Task: estimate the LDA result for Pd$_4$Cu$_5$(001) surface in Immm, no. 71 (thickness t = 10.6 Å).
Answer: D(E) averaged from about 0.2 eV below to about 0.2 eV above E$_F$ 0.596 states/eV per atom